Q: What does PBE give for HfTi<sub>2</sub> (C2/m)?
A: The lattice constant a is 10.94 Å, the lattice constant b is 3.061 Å, the cell length c is 7.070 Å, the volumetric mass density is 7.926 g/cc, the average nearest-neighbor distance ⟨d<sub>NN</sub>⟩ is 2.923 Å and the conventional unit cell angle β is 103.8 degrees.

Q: What does PBE give for BeZnS<sub>2</sub> (P3m1) (under -3% of biaxial strain in the (0001) plane)?
A: The lattice constant a is 3.531 Å and the cell length c is 6.116 Å.

Task: estimate the r2SCAN result for MgTaNbO6 (P-421m).
Answer: lattice constant a 4.726 Å and cell length c 9.187 Å

Task: estimate the LDA result for BiSb<sub>3</sub>S<sub>2</sub>Te<sub>4</sub> (P1).
Answer: lattice constant a 4.148 Å, lattice constant b 7.163 Å and cell length c 9.975 Å

Q: What does PBE+D3(BJ) give for In<sub>Nb</sub> in NbWS<sub>2</sub>Se<sub>2</sub> (P3m1) (1 in 4)?
A: The lattice constant a is 3.309 Å, the cell length c is 12.44 Å, the mean dopant–neighbour distance over the 6 closest atoms is 2.639 Å and the relative change in volume per atom is 2.185 %.

Q: What does PBE give for In<sub>Zn</sub> (site 3 of 4) in ordered Mg<sub>0.2</sub>Zn<sub>0.8</sub>O (R3m) (1 in 12)?
A: The lattice constant a is 3.295 Å, the cell length c is 40.30 Å, the mean dopant–neighbour distance over the 4 closest atoms is 2.124 Å and the relative change in volume per atom is 2.789 %.

Experiment gives AlAs (F-43m) a = 5.66 Å (cubic, single crystal, 300 K) and a density of 3.76 g/cm³ (zincblende, calculated from lattice parameter).
Q: What does PBE give for zinc blende aluminum arsenide (F-43m)?
A: The lattice constant a is 5.736 Å, the volumetric mass density is 3.587 g/cc, the average nearest-neighbor distance ⟨d<sub>NN</sub>⟩ is 2.484 Å and the average distance from As to its 4 nearest neighbors is 2.484 Å.

Task: estimate the PBE result for Ag<sub>3</sub>Zn<sub>3</sub>Ge<sub>2</sub> (Pmm2).
Answer: lattice constant a 4.689 Å, lattice constant b 5.906 Å and cell length c 4.978 Å

Q: What does PBE give for TiMoN (I-4m2)?
A: The lattice constant a is 4.246 Å, the cell length c is 8.028 Å, the volumetric mass density is 7.242 g/cc, the average nearest-neighbor distance ⟨d<sub>NN</sub>⟩ is 2.083 Å and the shortest interatomic distance is 2.079 Å.

Q: What does r2SCAN give for Bi<sub>Sn</sub> in ordered Sn<sub>0.25</sub>Si<sub>0.75</sub> (P-4m2) (25% Bi)?
A: The lattice constant a is 4.049 Å, the cell length c is 5.770 Å, the mean dopant–neighbour distance over the 4 closest atoms is 2.674 Å and the relative change in volume per atom is 1.134 %.

Q: What does PBE give for P<sub>O</sub> in MgO (magnesium oxide) (R-3m) (under -2.4% of biaxial strain in the (111) plane, 1 in 16)?
A: The lattice constant a is 2.931 Å, the cell length c is 7.696 Å, the mean dopant–neighbour distance over the 6 closest atoms is 2.300 Å and the relative change in volume per atom is 3.798 %.

Q: What does PBE+D3(BJ) give for VSnS<sub>4</sub> (C2/m)?
A: The lattice constant a is 12.49 Å, the lattice constant b is 3.448 Å, the cell length c is 6.265 Å, the volumetric mass density is 4.225 g/cc, the average nearest-neighbor distance ⟨d<sub>NN</sub>⟩ is 2.407 Å and the conventional unit cell angle β is 119.8 degrees.

In the lab, TiO2 (I41/amd) shows a = 3.793, c = 9.512 Å (anatase) and a density of 3.9 g/cm³ (anatase).
Q: What does PBEsol give for anatase titanium dioxide (I4<sub>1</sub>/amd)?
A: The lattice constant a is 3.765 Å, the cell length c is 9.549 Å, the volumetric mass density is 3.918 g/cc, the average nearest-neighbor distance ⟨d<sub>NN</sub>⟩ is 1.926 Å and the shortest interatomic distance is 1.926 Å.

As measured, Pt2Si (I4/mmm) has a = 3.93, c = 5.92 Å (ZrH2 type).
Q: What does PBE give for Pt<sub>2</sub>Si (diplatinum silicide) (I4/mmm)?
A: The lattice constant a is 3.968 Å and the cell length c is 6.021 Å.

Q: What does PBE give for Ni substituting for Cr in NbCrP (Pnma) (1 in 8)?
A: The lattice constant a is 6.239 Å, the lattice constant b is 3.551 Å, the cell length c is 7.329 Å, the mean dopant–neighbour distance over the 12 closest atoms is 2.666 Å and the relative change in volume per atom is -0.709 %.

Q: What does r2SCAN give for GeSi2O6 (C2)?
A: The lattice constant a is 8.645 Å, the lattice constant b is 4.898 Å and the cell length c is 5.488 Å.

Q: What does r2SCAN give for N<sub>O</sub> (6-fold site) in BaCuO<sub>2</sub> (barium cuprate) (Cmcm) (6.25% N)?
A: The lattice constant a is 3.998 Å, the lattice constant b is 16.51 Å, the cell length c is 4.016 Å, the average distance from the dopant atom to the nearest neighboring atom is 1.849 Å and the relative change in volume per atom is 0.535 %.

Task: estimate the PBEsol result for Se substituting for Sb in KHgSb (P63/mmc) (12.5% Se).
Answer: lattice constant a 4.812 Å, mean dopant–neighbour distance over the 3 closest atoms 2.794 Å and relative change in volume per atom -1.453 %

Q: What does PBE give for In substituting for Zn in MgZnO2 (R-3m) (1 in 7)?
A: The lattice constant a is 3.081 Å, the cell length c is 15.06 Å, the mean dopant–neighbour distance over the 6 closest atoms is 2.236 Å and the relative change in volume per atom is 4.345 %.

Task: estimate the PBEsol result for ordered TiGe<sub>0.5</sub>Si<sub>1.5</sub> (C222).
Answer: lattice constant a 8.273 Å, lattice constant b 8.558 Å and cell length c 4.819 Å

Q: What does PBE give for Al substituting for Zn (site 3 of 3) in MgZn5O6 (R3) (1 in 10)?
A: The lattice constant a is 5.690 Å, the cell length c is 15.84 Å, the mean dopant–neighbour distance over the 4 closest atoms is 1.814 Å and the relative change in volume per atom is -0.192 %.

Q: What does PBE give for Br<sub>Te</sub> in PbCdSeTe (R3m) (1 in 7)?
A: The lattice constant a is 4.381 Å, the cell length c is 21.16 Å, the mean dopant–neighbour distance over the 6 closest atoms is 3.249 Å and the relative change in volume per atom is 0.266 %.

Task: estimate the PBEsol result for InAlS<sub>3</sub> (R32).
Answer: lattice constant a 6.316 Å, cell length c 16.89 Å, volumetric mass density 4.063 g/cc, average nearest-neighbor distance ⟨d<sub>NN</sub>⟩ 2.448 Å and average distance from S to its 4 nearest neighbors 2.521 Å

Q: What does rVV10 give for SnGe<sub>3</sub>TeSe<sub>3</sub> (Pm)?
A: The lattice constant a is 4.578 Å, the lattice constant b is 4.096 Å, the cell length c is 11.59 Å, the volumetric mass density is 5.359 g/cc, the average nearest-neighbor distance ⟨d<sub>NN</sub>⟩ is 2.666 Å and the average distance from Te to its 3 nearest neighbors is 2.824 Å.